r2SCAN meta-GGA run on α-quartz SiO2 in P3221, Sn on Si's site, charge 0, atom: Si with 4 O at 1.61 to 1.62 Å, 3.2 Å from the defect finished: Bader charge of Si (ground state) = 3.22 e, change in the Bader charge of Si (from the perfect crystal) = -0.01 e